First-principles data

With derived from our DFT code (r2SCAN) and from the RPA on formation and cohesion (on r2SCAN's orbitals), we obtain for monoclinic Pd$_{2}$Au$_{5}$ (No. 15) an unsigned error in the DFT E$_{form}$ relative to RPA of 0.009 eV per atom. Calculations on NaIn8 (I4/mmm) with derived from VASP (r2SCAN) and from the RPA on formation and cohesion (on r2SCAN's orbitals) yield an unsigned error in the DFT E$_{form}$ relative to RPA of 0.022 eV per atom.